Sr2Ti7O16 [R-3] (at 300 K) was studied in r2SCAN, where its κ<sub>ph</sub> equals 2.4 W/m-K, its lattice thermal conductivity κ<sub>l</sub> in the absence of isotopic disorder equals 2.4 W/m-K, its lattice thermal conductivity at a crystallite size of 100 nm equals 2.3 W/m-K, its phonon thermal diffusivity D<sub>ph</sub> equals 0.81 mm²/s, its volumetric specific heat at constant volume equals 2.90 MJ/(m³ K) and its anharmonic phonon linewidth as a percentage of phonon frequency (weighted by heat capacity) equals 6.0.
cubic Th<sub>3</sub>Bi<sub>4</sub> [I-43d, no. 220] was studied in r2SCAN+rVV10 (remark: without LO-TO splitting), where its highest phonon wavenumber at q = 0 (without LO–TO splitting) equals 121 cm⁻¹.
Within PBEsol + spin-orbit coupling, C15b Laves phase MgCu<sub>4</sub>Sn is found to have an EPC constant λ of 0.14, a percentage of the electron-phonon coupling constant λ from the three lowest branches of 34 %, a T<sub>c</sub> of 0.00 K, an anisotropic superconducting transition temperature of 0.00 K, a γ (with electron-phonon mass enhancement) of 2.5 mJ/(K² mol of formula units) and a spin-summed Fermi-level DOS of 0.15 per eV per atom.
Mn2(PO4)Cl [Pna21] was studied in r2SCAN+U, where its mass-specific isochoric heat capacity at 298 K equals 0.612 kJ/(kg K).
Free holes in cubic YGaF<sub>6</sub> [Fm-3m, no. 225] was studied in r2SCAN + spin-orbit coupling, where its 600 K Seebeck coefficient when doped to 1e+18 carriers per cubic centimeter equals 880 uV/K, its 600 K Seebeck coefficient when doped to 1e+19 carriers per cubic centimeter equals 682 uV/K, its 600 K Seebeck coefficient when doped to 1e+20 carriers per cubic centimeter equals 484 uV/K and its 600 K Seebeck coefficient when doped to 1e+21 carriers per cubic centimeter equals 285 uV/K.
Within PBEsol+U, triclinic Ag<sub>3</sub>InF<sub>8</sub> [P1, no. 1] is found to have a highest longitudinal piezoelectric constant e of 0.14 C/m², a largest longitudinal piezoelectric modulus d of 5.7 pC/N, a highest shear-mode piezoelectric charge coefficient of 10.2 pC/N, an absolute value of the hydrostatic piezoelectric modulus d<sub>h</sub> of 1.5 pC/N, a max. longitudinal piezo voltage constant g of 110 mV m/N and a largest squared thickness coupling factor of 0.9 %.
herderite (CaBe(PO<sub>4</sub>)F) (temperature: 300 K) was studied in r2SCAN, where its wavenumber below which vibrational modes carry 50% of the heat current equals 81 cm⁻¹ and its wavenumber below which vibrational modes carry 90% of the heat current equals 278 cm⁻¹.
monoclinic KSmP<sub>2</sub>S<sub>6</sub> [P2<sub>1</sub>, no. 4] was studied in r2SCAN (remark: signs depend on the cell's orientation), where its clamped-ion electro-optic coefficient r<sub>12</sub> equals 0.30 pm/V, its clamped-ion electro-optic coefficient r<sub>22</sub> equals 1.08 pm/V, its clamped-ion electro-optic coefficient r<sub>61</sub> equals 0.30 pm/V, its clamped-ion electro-optic coefficient r<sub>41</sub> equals -0.16 pm/V, its clamped-ion electro-optic coefficient r<sub>32</sub> equals -0.14 pm/V and its clamped-ion electro-optic coefficient r<sub>43</sub> equals -0.13 pm/V.
Within r2SCAN, orthorhombic Ca<sub>5</sub>Al<sub>2</sub>Si<sub>2</sub>N<sub>8</sub> [Pbcn, no. 60] is found to have a root-mean-square displacement of Ca along one axis at 298 K of 0.080 angstrom, a root-mean-square displacement of Al along one axis at 298 K of 0.060 angstrom, a root-mean-square displacement of Si along one axis at 298 K of 0.057 angstrom and a root-mean-square displacement of N along one axis at 298 K of 0.075 angstrom.
Within r2SCAN, tetragonal RhNbO<sub>4</sub> [I4<sub>1</sub>md, no. 109] (remark: signs depend on the cell's orientation) is found to have a d31 coefficient for second-harmonic generation of -40.7 pm/V and a d33 coefficient for second-harmonic generation of -20.5 pm/V.
Within r2SCAN, orthorhombic BaIrAl<sub>2</sub> [Cmcm, no. 63] is found to have a SC transition temperature (mu star = 0.10) of 0.25 K and a SC transition temperature (mu star = 0.16) of 0.00 K.
Within r2SCAN + spin-orbit coupling, trigonal K<sub>2</sub>SnAs<sub>2</sub>S<sub>6</sub> [P-3, no. 147] is found to have an undoped Seebeck coefficient α at 900 K (scattering rate ∝ DOS) of -778 uV/K.
HoP5 [P21/m] was studied in r2SCAN, where its maximum phonon wavenumber equals 508 cm⁻¹, its phonon band centre equals 271 cm⁻¹, its Θ<sub>D</sub> from the first moment of the phonon DOS equals 520 K, its largest gap in the vibrational density of states (VDOS) equals 88 cm⁻¹, its zero-point vibrational energy equals 50.4 meV atom⁻¹ and its mass-specific isochoric heat capacity at 298 K equals 0.396 kJ/(kg K).
spinel MgCr<sub>2</sub>O<sub>4</sub> (temperature: 600 K) was studied in r2SCAN+U, where its κ<sub>ph</sub> equals 24 W/m-K, its lattice thermal conductivity κ<sub>l</sub> in the absence of isotopic disorder equals 24 W/m-K, its lattice thermal conductivity at a crystallite size of 100 nm equals 13 W/m-K, its phonon thermal diffusivity D<sub>ph</sub> equals 6.6 mm²/s, its volumetric specific heat at constant volume equals 3.63 MJ/(m³ K) and its anharmonic phonon linewidth as a percentage of phonon frequency (weighted by heat capacity) equals 1.1.
Within r2SCAN + spin-orbit coupling, free holes in R-Nb<sub>2</sub>O<sub>5</sub> is found to have a max. power factor/τ (T = 300 K) of 15 ×10¹⁰ W/(m K² s), a max. power factor/τ (T = 600 K) of 37 ×10¹⁰ W/(m K² s) and a max. power factor/τ (T = 900 K) of 53 ×10¹⁰ W/(m K² s).
Within r2SCAN, hexagonal Al<sub>3</sub>BC<sub>3</sub> [P6<sub>3</sub>cm, no. 185] is found to have a nearest-neighbour B–C distance of 1.42 angstrom and a nearest-neighbour Al–C distance of 1.98 angstrom.
Within r2SCAN+rVV10, Cs2Ba3Cu2Sb2S10 [C2/m] is found to have a S rms displacement from equilibrium along a, ⟨u_a²⟩^(1/2), at 298 K of 0.148 angstrom, an RMS atomic displacement (S, b axis, 298 K) of 0.113 angstrom and a square root of the c-axis mean-square displacement (MSD) of S at 298 K of 0.120 angstrom.
orthorhombic CaPdPt<sub>2</sub>O<sub>6</sub> [Cmmm, no. 65] was studied in r2SCAN, where its percent expansion of the a axis for 1% volume expansion equals 0.30, its relative change in lattice constant b (%) for a volume expansion of 1% equals 0.30 and its percent expansion of the c axis for 1% volume expansion equals 0.39.
trigonal SnTe<sub>2</sub> [P-3m1, no. 164] was studied in r2SCAN+rVV10, where its calculated VBM–CBM gap equals 0.00 eV.
hexagonal Ba<sub>5</sub>Ta<sub>2</sub>O<sub>9</sub>Cl<sub>2</sub> [P6<sub>3</sub>/mmc, no. 194] was studied in HSE06, where its ε<sub>∞</sub> equals 3.12, its RI equals 1.77, its birefringence equals 0.051, its optical reflectivity at photon energies below E<sub>g</sub> equals 0.077 and its clamped-ion polarisability equals 38.1 Å³ per formula unit.
Within r2SCAN, monoclinic Na<sub>3</sub>RuO<sub>4</sub> [C2/m, no. 12] (temperature: 600 K) is found to have a median phonon mean free path for heat conduction of 4.8 nm, a median group velocity of heat-carrying phonons of 3.0 km s⁻¹ and a median lifetime of the phonons responsible for heat conduction of 1.5 ps.
orthorhombic Sr<sub>2</sub>Fe<sub>3</sub>O<sub>3</sub>Se<sub>2</sub> [Pbam, no. 55] (temperature: 300 K) was studied in r2SCAN, where its wavenumber below which vibrational modes carry 50% of the heat current equals 62 cm⁻¹ and its wavenumber below which vibrational modes carry 90% of the heat current equals 215 cm⁻¹.
Heusler Co2FeGe [Fm-3m] (at 300 K) was studied in r2SCAN, where its third- to second-order force ratio F<sub>3</sub>/F<sub>2</sub> in percent at classical thermal displacements equals 15, its four-phonon share of heat-carrying phonon scattering in per cent equals 17 and its coherences' conductivity κ<sub>C</sub> as a percentage of total lattice thermal conductivity equals 1.
Within r2SCAN, trigonal Ba<sub>6</sub>PtTi<sub>5</sub>O<sub>18</sub> [P3m1, no. 156] (temperature: 300 K) is found to have a wavenumber below which vibrational modes carry 50% of the heat current of 56 cm⁻¹ and a wavenumber below which vibrational modes carry 90% of the heat current of 200 cm⁻¹.